Computed values

compound & case & theory & remark & initial-state zinc 1s core-electron binding energy minus its mean value in the film without defects [eV] & defect-induced initial-state shift in the Zn 1s binding energy of the same atom [eV] \\
\hline
InGaZnO₄ in a low-density amorphous state at 4.75 g/cm³ & Zn atom (neighbours O at 1.89, 1.91 and 2.20 Å; H at 1.65 Å; nearest metal Ga at 2.96 Å; 1.65 Å from the defect) at an O vacancy holding one H (charge +1; as H on metal; the missing O was bonded to 1 In, 1 Ga and 2 Zn; nearest metals Zn at 1.7 Å, Zn at 1.9 Å, Ga at 2.2 Å, In at 2.5 Å and Zn at 3.1 Å) & DFT (r2SCAN) & not checked against measurements; a learned potential made the glass; without the cell's charged background, about 0.2 eV higher per unit of positive charge; with the core hole its sign may differ & 0.78 & 0.51 \\